Computed values

When RbK2InCl4 (space group P2/m) (+1.5% biaxial strain in (001), no Poisson relaxation) is calculated with HISS, the theoretical smallest direct gap is 4.735 eV. When Sn4CdSeTe4 (space group R3m) (lattice fixed to that of Sn4GeSeTe4) is calculated with HSE12, the theoretical smallest direct gap is 0.487 eV. We ran evGW0@r²SCAN on NaLiSrSiO4 (space group I-4) (-2% equibiaxial strain in (001)) and found that its theoretical smallest direct gap is 8.001 eV. When LaY2F3At6 (space group Cm) is calculated with DD-RSH-CAM, the theoretical smallest direct gap is 3.591 eV. When KNaAg2C4N4 (space group P2/m) (under 8 GPa pressure) is calculated with DFT-PBEsol, the theoretical smallest direct gap is 1.933 eV. When GaSb is calculated with sX-LDA, the theoretical smallest direct gap is 0.411 eV. Measurements on it find a band gap of 0.67 eV (zincblende, 300 K). When Li3MoO3F3 (space group R3) (+1% equibiaxial strain in (0001)) is calculated with DFT-PBEsol, the theoretical smallest direct gap is 4.181 eV. When ordered Ba0.8Sr0.2Te (space group R-3m) is calculated with MS-PBEl, the theoretical smallest direct gap is 2.475 eV.